Calculations on Ba (Im-3m) (r2SCAN structure) with GGA-PBEsol (remark: the structure isn't fully relaxed) yield a mean Fermi velocity of 3.91 ×10⁵ m/s.
With HSE, we obtain for InTaS2 (P6_3/mmc, no. 194) (r2SCAN-optimized geometry) (remark: without dispersion, so weakly bound layers or chains may lie too far apart) a mean Fermi velocity of 5.80 ×10⁵ m/s.
With r²SCAN, we obtain for Fe2P-type Pt2Ge (P-62m) (r2SCAN structure) a mean Fermi velocity of 7.70 ×10⁵ m/s.
Calculations on K3Hg11 (Immm, no. 71) (r2SCAN-relaxed structure, a < b < c) with r²SCAN + spin-orbit coupling yield a mean Fermi velocity of 5.99 ×10⁵ m/s.